AuCuPd₂ in P4/mmm was studied in DFT-r2SCAN, where its real dielectric function ε1(633 nm) equals -9.1 and its imaginary permittivity ε″ at 633 nm equals 17.
Hg₁₉Cs₅ in I4/m was studied in DFT-r2SCAN, where its real dielectric function ε1(633 nm) equals 4.4 and its imaginary permittivity ε″ at 633 nm equals 10.
PdPt2Bi4 in C2/m was studied in r2SCAN+rVV10, where its real dielectric function ε1(633 nm) equals -13 and its imaginary permittivity ε″ at 633 nm equals 20.
Within DFT-r2SCAN, Ga₉Ag₂La₃ in Immm is found to have a real dielectric function ε1(633 nm) of -0.37 and an imaginary permittivity ε″ at 633 nm of 28.
Ca6Au5As in Immm was studied in DFT-r2SCAN, where its real dielectric function ε1(633 nm) equals -4.3 and its imaginary permittivity ε″ at 633 nm equals 11.
Within DFT-r2SCAN, In₄AuPdSr₂ in Amm2 is found to have a real dielectric function ε1(633 nm) of -0.07 and an imaginary permittivity ε″ at 633 nm of 17.
CuBa₂TlO₅ (Tl-1201) was studied in DFT-r2SCAN, where its real dielectric function ε1(633 nm) equals 2.3 and its imaginary permittivity ε″ at 633 nm equals 2.7.
Within r2SCAN+rVV10, 1T-Ta2CS2 in P-3m1 is found to have a real dielectric function ε1(633 nm) of 6.3 and an imaginary permittivity ε″ at 633 nm of 2.5.
Ga₂Ba₃Ge₃ in Cmcm was studied in DFT-r2SCAN, where its real dielectric function ε1(633 nm) equals 12 and its imaginary permittivity ε″ at 633 nm equals 17.
SnY₄AsS₂ in Imma was studied in DFT-r2SCAN, where its real dielectric function ε1(633 nm) equals 5.0 and its imaginary permittivity ε″ at 633 nm equals 8.2.
Within DFT-r2SCAN, Sn₃AgRh₄La₂ in P-4m2 is found to have a real dielectric function ε1(633 nm) of -1.0 and an imaginary permittivity ε″ at 633 nm of 19.
Within DFT-r2SCAN, Y3RuZn2 in Cmmm is found to have a real dielectric function ε1(633 nm) of 0.96 and an imaginary permittivity ε″ at 633 nm of 13.